Calculated properties

crystal  space group  functional  valence-band spin-splitting energy [meV]  valence-band spin-splitting coefficient α [eV Å]  CB spin splitting [meV]  spin-splitting coefficient α for conduction electrons [eV Å]
monoclinic Na₅ClF₄  C2/m  r2SCAN+SOC  0.00  0.00  0.00  0.00